DFT results

When Fr₃Co₂Br₈ [R-3m] is calculated with r²SCAN+U+rVV10, the cell volume per atom is 37.0 Å3/atom.
When ScPa₃N₆ [Cmc2₁] is calculated with r²SCAN, the cell volume per atom is 14.2 Å3/atom.